Calculated properties

crystal, symmetry, system, functional, result
TiHfPbSrO6, Pmm2, "-3.6% uniaxial strain along [100], other dimensions held", DFT (PBEsol), mean distance to the nearest neighbour 2.040 Å; shortest distance from Sr to its first shell of neighbours 2.601 Å; longest distance from Sr to its first shell of neighbours 3.078 Å
MoW4N5, Amm2, "+2% uniaxial strain along [010], other dimensions held", DFT (PBE), mean distance to the nearest neighbour 2.199 Å; shortest distance from Mo to its first shell of neighbours 2.221 Å; longest distance from Mo to its first shell of neighbours 2.245 Å
TiMo3N2, Imm2, "+2% biaxial strain in the (001) plane, other dimensions held", DFT (PBE), mean distance to the nearest neighbour 2.085 Å; shortest distance from Mo to its first shell of neighbours 2.086 Å; longest distance from Mo to its first shell of neighbours 2.181 Å
Ir, -, "+1.5% biaxial strain in the (111) plane, other dimensions held", DFT (PBE), mean distance to the nearest neighbour 2.751 Å; shortest distance from Ir to its first shell of neighbours 2.751 Å; longest distance from Ir to its first shell of neighbours 2.778 Å
WSnS2Se2, -, 2D form, DFT (PBE), mean distance to the nearest neighbour 2.498 Å; height between the outermost atoms 3.268 Å; lattice constant a 3.449 Å; lattice constant b 6.532 Å; mean distance from the W site to its 6 nearest neighbours 2.511 Å
Pb5Sn2S5Se2, R3m, "+3% biaxial strain in the (10-10) plane, other dimensions held", DFT (PBE), mean distance to the nearest neighbour 2.924 Å; shortest distance from S to its first shell of neighbours 2.907 Å; longest distance from S to its first shell of neighbours 3.268 Å
Hf2ZrS4Se2, -, "sheet, +3.2% uniaxial strain along a shortest lattice vector, other dimensions held", r2SCAN meta-GGA, mean distance to the nearest neighbour 2.572 Å; height between the outermost atoms 3.114 Å; shortest distance from S to its first shell of neighbours 2.532 Å; longest distance from S to its first shell of neighbours 2.593 Å
NbTaCu2S6, Pmc2_1, "+1.6% uniaxial strain along [010], other dimensions held", DFT (PBE), mean distance to the nearest neighbour 2.295 Å; shortest distance from Ta to its first shell of neighbours 2.293 Å; longest distance from Ta to its first shell of neighbours 2.823 Å